Simulation summary

Within DFT-r2SCAN, SnTiMg₂O₆ (space group R3, no. 146) is found to have a u_rms,∥c(Mg, 298 K) of 0.073 angstrom, a root-mean-square displacement of magnesium perpendicular to the c axis at 298 K of 0.068 angstrom, a u_rms,∥c(Ti, 298 K) of 0.057 angstrom, a root-mean-square displacement of titanium perpendicular to the c axis at 298 K of 0.058 angstrom, a u_rms,∥c(Sn, 298 K) of 0.055 angstrom and a root-mean-square displacement of tin perpendicular to the c axis at 298 K of 0.054 angstrom.
Within DFT-r2SCAN, Cu₃MgY₂Ge₄ (space group P4̄m2, no. 115) is found to have a modulus of rigidity (G) of 34.4 GPa, an elastic modulus (E) of 92.1 GPa and a universal anisotropy index A^U of 0.89.
Within DFT-r2SCAN, Sm2Pd2Pb (space group P4/mbm) is found to have an enthalpy of formation of -0.89 eV atom⁻¹.
Bi₃Y₄ (space group I4̄3d, no. 220) was studied in DFT-r2SCAN, where its magnetic Curie temperature equals 479 K, its magnetic transition temperature (MFA) equals 728 K and its θ_CW equals 728 K.
Within DFT-r2SCAN, Fr3Be2F8 (space group R-3m) is found to have a magnetic Curie temperature of 39 K, a magnon band width of 550 meV, a stiffness constant D in the magnon dispersion E = Dq² of 365 meV Å² and an exchange stiffness constant A_ex of 0.58 pJ/m.
Iridium-193 Mössbauer spectra of CuIrZr₂ (space group P2₁/m, no. 11) was studied in DFT-r2SCAN, where its Mössbauer quadrupole splitting of iridium equals 4.51 mm/s, its EFG tensor eigenvalue V_zz for Ir equals 28.2 ×10²¹ V/m² and its quadrupole asymmetry parameter for iridium equals 0.48.
Ge₃As₂P (space group C2/m, no. 12) was studied in r2SCAN + SOC (remark: The undoped crystal's own electrons and holes change the coefficient by 10 μV/K or more up to 10¹⁸ per cm³ at 600 K and up to 10¹⁹ at 900 K, and the second set's often at heavier doping and lower temperature too. Those values hang on the gap, and on giving electrons and holes the same relaxation time. r2SCAN usually makes a gap too narrow. HSE06 gives these bands a gap of 0.98 eV), where its σ/τ at zero doping and T = 300 K equals 6.1e-06 ×10¹⁸ per Ω m s.
Within r2SCAN with HSE06 band edges, a Sn-for-Bi substitution (SnBi) in MgBi₂O₄ (space group C2/m, no. 12) (at the defect's most favorable μ limit) is found to have a ΔE_f(q = +1) with the Fermi energy at the VBM of -0.48 eV.
Within r2SCAN with HSE06 band edges, S on N's site in Ca3N2 (space group R-3c) (in the growth that favours it most) (remark: further charges may be stable) is found to have a ΔE_f(q = +1) with the Fermi energy at the VBM of -0.56 eV and a ΔE_f(q = 0) with the Fermi energy at the VBM of 1.13 eV.
the GaAs/GaP₁₋ₓSbₓ (x = 0.4375) heterojunction, strained to GaAs (110) was studied in HSE06 + SOC (remark: the electron barrier from the first layer into the second and hole barrier from the first layer into the second missed their lab checks), where its CBM of GaP₀.₅₆₂₅Sb₀.₄₃₇₅ relative to GaAs equals 0.292 eV.
Within r2SCAN+rVV10, a Ga (010) contact to ML BiOBr is found to have a vacuum level with the sheet relative to that without it of 0.058 eV.
Within r2SCAN+rVV10, Ba₁₂P₅N₂ (space group C2/m, no. 12) is found to have an enthalpy of formation of -0.98 eV atom⁻¹.